Calculated properties

We ran PET-MAD-S 1.6 (machine-learned potential) on Pb2Hg2SeS3 [P3m1] and found that its atomic volume is 28 Å³ per atom.

We ran GGA-PBEsol on Na2AgCl3 [C2/m, #12] and found that its atomic volume is 21 Å³ per atom.